- bare TiN(100) surface versus an amorphous HfO2 surface with 6.7 OH per nm², initial uptake of tetrakis(dimethylamido)hafnium after the inhibitor butanal (100 Pa; a full layer wherever it stays), gas-phase precursor at a pressure of 10 Pa: transition-state theory on optB88-vdW//r²SCAN+rVV10 (no better than guessing on published processes) (remark: r2SCAN+rVV10 missed its lab check on sticking probabilities; first steps on ideal surfaces, not a film's selectivity; one patch of a glass that a learned potential made; this approach missed its lab check on selectivity; uptake on HfO2 is rough; uptake on TiN(100) may be too low) lg of the uptake rate on TiN(100) relative to that on HfO2, at 150 °C -45.7, lg of the uptake rate on TiN(100) relative to that on HfO2, at 250 °C -39.2, lg of the uptake rate on TiN(100) relative to that on HfO2, at 350 °C -34.7